* non-crystalline InGaZnO4 formed by cooling at 270 kelvin per picosecond, O atom (of those within 4 Å) whose 1s level changes most at an O vacancy (charge +2): HSE06 ΔSCF on r2SCAN geometries (remark: not checked against measurements; a learned potential made the glass; without the cell's charged background, about 0.2 eV higher per unit of positive charge; some sites aren't minima in HSE06; some sites include a lasting rearrangement of the glass) average O 1s binding energy shift of the 5 O atoms coordinated by 1 In, 1 Ga and 2 Zn, with respect to the O average in the defect-free film 0.64 eV
* hexagonal La2O3 in P-3m1, Sb on La's site, charge -2, on the O site with 4 La at 2.37 to 2.45 Å, atom: O with 1 Sb at 2.17 Å, 5 La at 2.54 to 3.00 Å and 1 O at 2.78 Å, 2.2 Å from the defect: r2SCAN ΔSCF (remark: such values missed their lab check) O 1s binding energy shift with respect to the corresponding site in the pristine bulk 0.68 eV, O 1s XPS chemical shift vs. the mean of all oxygen sites in the defect-free crystal 0.41 eV, O 1s initial-state CLS vs. the equivalent site in defect-free bulk 0.70 eV, final-state contribution to the O 1s core-level shift relative to the same site in the perfect crystal -0.02 eV
* SiO2 on Si3N4 (model 2), O atom (bonded to 2 Si at 1.69 to 1.70 Å with an angle of 115°; 2.3 Å from the defect's centre; 2.1 Å into the amorphous Si3N4 from the interface) at a Si dangling bond (backed by three N) (charge 0; spin moment 1 μB; 2.3 Å into the amorphous Si3N4 from the interface) in a stack: HSE06 ΔSCF (remark: atoms' shifts narrowly missed their lab check; one small model of the interface; the mean of any spin-split line) ΔEB(O 1s) relative to the same atom in the defect-free system 0.00 eV
* Al-doped HfO2/SiO2 on Si(001), O atom (bonded to 3 Hf at 2.00 to 2.08 Å; 1.0 Å into the amorphous HfO2 from the SiO2/HfO2 interface nearest the channel's lower face) in a stack: r2SCAN ΔSCF on HSE06 geometries (remark: atoms' shifts narrowly missed their lab check; one small model of the interface; includes this model's interface dipole) O 1s core-level shift relative to the mean binding energy inside the amorphous SiO2 on the channel's top face -1.10 eV
* amorphous indium gallium zinc oxide with an atomic ratio of In:Ga:Zn = 3:2:1, O atom (neighbours Ga at 1.83 Å (which has 4 O), Ga at 1.88 Å (4 O), Ga at 1.92 Å (5 O); 2.4 Å from the defect) at an O vacancy (charge 0; the missing O was bonded to 2 In and 2 Ga; nearest metals In at 1.9 Å, Ga at 2.2 Å, In at 2.3 Å, Ga at 2.4 Å and In at 2.9 Å): r2SCAN ΔSCF (remark: not checked against measurements; a learned potential made the glass) oxygen 1s core-level binding energy minus its mean value in the film without defects 0.82 eV
* amorphous HfO2 on amorphous SiO2, O atom (bonded to 1 Si at 1.63 Å and 1 Ti at 1.78 Å with an angle of 170°; bonded to the added Ti; 0.6 Å into the amorphous SiO2 from the interface) at Ti on Hf's site (charge 0; 0.4 Å into the amorphous HfO2 from the interface) in a stack: PBEsol ΔSCF on HSE06 geometries (remark: atoms' shifts narrowly missed their lab check; one small model of the interface; includes this model's interface dipole) O 1s core-level shift with respect to the mean binding energy in the interior of a-HfO2 without the defect 0.61 eV, ΔE_init(O 1s) relative to the mean binding energy inside defect-free a-HfO2 0.31 eV, ΔBE(O 1s), final-state component, w.r.t. avg. BE inside defect-free a-HfO2 0.30 eV
* SiO2 on Si(110) (model 2), O atom (bonded to 2 Si at 1.61 to 1.62 Å with an angle of 120°; 3.3 Å from the defect's centre; 0.5 Å into the amorphous SiO2 from the interface) at a Si dangling bond (backed by three Si, a centre of the Pb family) (charge -1; 1.8 Å into the Si from the interface) in a stack: HSE06 ΔSCF (remark: atoms' shifts narrowly missed their lab check; one small model of the interface) ΔEB(O 1s) relative to the same atom in the defect-free system -0.61 eV
* amorphous indium gallium zinc oxide with an atomic ratio of In:Ga:Zn = 3:1:1, O atom (of a hydroxyl; neighbours Ga at 1.94 Å (which has 4 O), Zn at 2.06 Å (4 O); H at 0.972 Å; 0.97 Å from the defect) at interstitial H (charge +1; as a hydroxyl; nearest metals Ga at 2.4 Å, Zn at 2.7 Å, Zn at 2.8 Å, Zn at 2.9 Å and Ga at 3.0 Å): HSE06 ΔSCF on r2SCAN geometries (remark: a learned potential made the glass; without the cell's charged background, about 0.2 eV higher per unit of positive charge) oxygen 1s core-level binding energy minus its mean value in the film without defects 1.89 eV
* Si, oxygen–selenium complex (O_i–Se_Si), charge +2, atom: O with 2 Si at 1.60 to 1.64 Å, part of the defect: PBEsol ΔSCF on r2SCAN geometries (remark: such values missed their lab check; one k-point can split like atoms by about 0.3 eV) ΔEB(O 1s) relative to O_i (q = 0) 0.91 eV
* HfO2/SiO2 on (001) Si0.75Ge0.25 coherently strained to silicon, O atom (bonded to 2 Si at 1.67 to 1.69 Å and 1 Hf at 2.49 Å; 0.6 Å into the amorphous SiO2 from the SiO2/HfO2 interface nearest the channel's lower face) in a stack: r2SCAN ΔSCF on HSE06 geometries (remark: atoms' shifts narrowly missed their lab check; one small model of the interface; the alloy is an ordered stand-in) O 1s core-level shift relative to the mean binding energy inside the amorphous SiO2 on the channel's top face 0.52 eV
* amorphous In-Ga-Zn oxide (In:Ga:Zn = 4:2:3), O atom (neighbours Zn at 1.95 Å (which has 4 O), Zn at 2.04 Å (4 O), In at 2.13 Å (6 O), In at 2.32 Å (6 O)), defect-free, quenched sample 5: r2SCAN ΔSCF (remark: not checked against measurements; a learned potential made the glass) oxygen 1s core-level binding energy minus its mean value in the film without defects -0.24 eV
* quartz (SiO2) in P3221, magnesium–carbon complex (Mg_Si–C_Si), charge -2, atom: O with 1 C at 1.28 Å and 1 Mg at 1.93 Å, 1.3 Å from the defect: PBEsol ΔSCF on r2SCAN geometries (remark: such values missed their lab check) O 1s core-level shift (CLS) referenced to the ideal bulk crystal -3.06 eV
* amorphous indium gallium zinc oxide with an atomic ratio of In:Ga:Zn = 2:2:1, O atom (of a hydroxyl; neighbours In at 2.16 Å (which has 5 O), In at 2.24 Å (6 O), In at 2.30 Å (6 O); H at 1.020 Å; 1.02 Å from the defect) at interstitial H (charge +1; as a hydroxyl; nearest metals In at 2.3 Å, In at 2.6 Å, In at 2.7 Å, In at 2.7 Å and Ga at 3.0 Å): r2SCAN ΔSCF (remark: a learned potential made the glass; includes a lasting rearrangement of the glass; without the cell's charged background, about 0.2 eV higher per unit of positive charge) oxygen 1s core-level binding energy minus its mean value in the film without defects 1.26 eV
* alpha-Al2O3 in R-3c, palladium incorporated on the aluminum sublattice, charge -3, atom: O with 3 Al at 1.76 to 1.82 Å and 1 Pd at 2.10 Å, 2.1 Å from the defect: PBEsol ΔSCF on r2SCAN geometries (remark: such values missed their lab check) O 1s core-level shift (CLS) referenced to the ideal bulk crystal -2.02 eV
* amorphous In-Ga oxide (In:Ga = 3:1), O atom (of a hydroxyl; neighbours In at 2.15 Å (which has 5 O), In at 2.19 Å (5 O); H at 0.982 Å; 0.98 Å from the defect) at interstitial H (charge -1; as a hydroxyl; nearest metals In at 2.7 Å, In at 2.7 Å, In at 2.7 Å, Ga at 2.8 Å and In at 3.2 Å): r2SCAN ΔSCF (remark: a learned potential made the glass; metals trap two of the electrons, and in HSE06 such forms are almost never as stable as charge +1; includes a lasting rearrangement of the glass; without the cell's charged background, about 0.2 eV higher per unit of positive charge) oxygen 1s core-level binding energy minus its mean value in the film without defects 1.32 eV
* amorphous In-Ga mixed oxide with a molar In-to-Ga ratio of 1:1, O atom (neighbours Ga at 1.98 Å (which has 5 O), In at 2.18 Å (6 O), In at 2.24 Å (6 O), In at 2.45 Å (4 O); 3.63 Å from the defect) at an O vacancy holding one H (charge -1; as H on metal; the missing O was bonded to 3 In; nearest metals In at 1.7 Å, In at 1.9 Å, In at 2.4 Å, Ga at 3.4 Å and In at 3.4 Å): HSE06 ΔSCF on r2SCAN geometries (remark: not checked against measurements; a learned potential made the glass; metals trap two of the electrons, and in HSE06 such forms are almost never as stable as charge +1; without the cell's charged background, about 0.2 eV higher per unit of positive charge) oxygen 1s core-level binding energy minus its mean value in the film without defects -0.46 eV